Simulation summary

| formula | system | method | remark | initial-state ΔBE(Zn 1s) vs. the Zn mean in the defect-free film [eV] | defect-induced initial-state shift in the Zn 1s binding energy of the same atom [eV] |
|---|---|---|---|---|---|
| a-InGaZnO$_{4}$ obtained at a quenching rate of 270 K ps⁻¹ | Zn atom (bonded to 3 O; to 4 O without the defect; 1.91 Å from the defect) at an O vacancy holding one H (charge +1; as H on metal; the missing O was bonded to 1 In and 3 Zn; nearest metals Zn at 1.9 Å, Zn at 2.3 Å, In at 2.6 Å, Zn at 2.9 Å and Ga at 3.2 Å) | r²SCAN | not checked against measurements; a learned potential made the glass; includes a lasting rearrangement of the glass; without the cell's charged background, about 0.2 eV higher per unit of positive charge; with the core hole its sign may differ | 0.54 | 0.73 |